First-principles data

Ti2WC3 (P-3m1) by r2SCAN => G-modulus 220 GPa, Young's modulus (Y) 532 GPa
VMoC (P2$_{1}$/c) by r2SCAN => G-modulus 145 GPa, Young's modulus (Y) 373 GPa
NaNb4O5Cl (P4/mmm) by r2SCAN => G-modulus 63 GPa, Young's modulus (Y) 161 GPa
Na$_{2}$CrGe$_{8}$Te$_{11}$ (P1) by r2SCAN => G-modulus 14 GPa, Young's modulus (Y) 37 GPa
Cs$_{2}$GaAlTi$_{2}$O$_{8}$ (P2$_{1}$) by r2SCAN => G-modulus 18 GPa, Young's modulus (Y) 47 GPa
Sr$_{3}$Ge$_{2}$O$_{7}$ (I4/mmm) by r2SCAN => G-modulus 96 GPa, Young's modulus (Y) 237 GPa
Co$_{4}$Ni$_{15}$OsPt$_{20}$ (I4/m) by PBEsol => G-modulus 111 GPa, Young's modulus (Y) 291 GPa
RbTl3Cr2V2Cl10F2 (P1) by r2SCAN => G-modulus 6 GPa, Young's modulus (Y) 17 GPa
Ta$_{2}$ReP (I$\bar{4}$2m) by r2SCAN+rVV10 => G-modulus 133 GPa, Young's modulus (Y) 342 GPa
WSb2O6 (Pc) by r2SCAN => G-modulus 36 GPa, Young's modulus (Y) 89 GPa
SO3 (P212121) by r2SCAN => G-modulus 7 GPa, Young's modulus (Y) 16 GPa
Zr2SnO2 (I4/mmm) by r2SCAN => G-modulus 45 GPa, Young's modulus (Y) 122 GPa
CsSr3Mg7Al9N16 (P1) by r2SCAN => G-modulus 87 GPa, Young's modulus (Y) 216 GPa
Sr$_{3}$B$_{8}$O$_{13}$F$_{4}$ (Cm) by r2SCAN => G-modulus 79 GPa, Young's modulus (Y) 192 GPa
NaAgScInO$_{4}$ (P2$_{1}$/m) by r2SCAN => G-modulus 41 GPa, Young's modulus (Y) 110 GPa
Mg$_{12}$SbTe$_{10}$I (P$\bar{4}$2m) by r2SCAN+rVV10 => G-modulus 12 GPa, Young's modulus (Y) 34 GPa
rutile titania by r2SCAN+rVV10 => G-modulus 118 GPa, Young's modulus (Y) 305 GPa; vs measured: shear modulus 111.5 GPa (rutile, polycrystal, 298 K), Young's modulus 283 GPa (rutile, ceramic)
LiTaIrGa (F-43m) by r2SCAN+rVV10 => G-modulus 96 GPa, Young's modulus (Y) 248 GPa
Si$_{39}$C$_{41}$ (C2) by r2SCAN => G-modulus 205 GPa, Young's modulus (Y) 475 GPa
K2TiO3 (Cmcm) by r2SCAN => G-modulus 28 GPa, Young's modulus (Y) 73 GPa
Mg$_{9}$In$_{14}$GeS$_{32}$ (P1) by r2SCAN => G-modulus 27 GPa, Young's modulus (Y) 72 GPa
Zn$_{2}$GaTaN$_{4}$ (Pbca) by r2SCAN => G-modulus 67 GPa, Young's modulus (Y) 178 GPa
magnesium diarsenate (P2$_{1}$/c) by r2SCAN => G-modulus 62 GPa, Young's modulus (Y) 152 GPa
IrOsSbTeS$_{2}$ (Pca2$_{1}$) by r2SCAN+rVV10 => G-modulus 107 GPa, Young's modulus (Y) 264 GPa